First-principles data

| crystal | space group | case | theory | formation energy [eV/atom] |
|---|---|---|---|---|
| Zn2GaAs5 | I-42m | no spin | DFT (r2SCAN) | -0.21 |
| orthorhombic MgAl$_{2}$Ti$_{3}$O$_{10}$ | No. 38 | - | DFT (r2SCAN) | -3.27 |
| monoclinic Cs$_{4}$Hg$_{3}$Zn$_{3}$Ge$_{2}$Se$_{12}$ | No. 15 | - | DFT (r2SCAN) | -0.80 |
| Cr3O5 | P-1 | - | r²SCAN+U | -2.18 |
| tetragonal Zr$_{5}$N$_{4}$ | No. 87 | - | DFT (r2SCAN) | -1.76 |
| orthorhombic copper antimony ditelluride (CuSbTe$_{2}$) | No. 62 | - | HSE06+D3 | -0.09 |
| tetragonal Nb$_{2}$MoSe | No. 133 | - | DFT (r2SCAN) | -0.16 |
| monoclinic Ta$_{10}$Sb$_{5}$As$_{2}$Te | No. 6 | - | rev-vdW-DF2 | -0.24 |
| ZrGeTe | P4/nmm | - | DFT (r2SCAN) | -0.89 |
| orthorhombic AlBS$_{3}$ | No. 36 | - | DFT (r2SCAN) | -0.82 |
| Pb2Ru2O7 | Ima2 | - | DFT (r2SCAN) | -1.20 |
| orthorhombic NaCdSb | No. 61 | - | DFT (r2SCAN) | -0.44 |